DFT results

[rev-vdW-DF2] CH3CH(CH3)NC(CH2)NC(CH3)CH3 adsorbed on Ni/Si-terminated NiSi(111): shortest C–Si bond length between adsorbate and surface = 1.99 Å, shortest N–Si bond length between adsorbate and surface = 1.89 Å, shortest N–Ni bond length between adsorbate and surface = 2.08 Å, maximum C–C bond distance in the adsorbate = 1.54 Å, longest C–N bond in the adsorbed species = 1.53 Å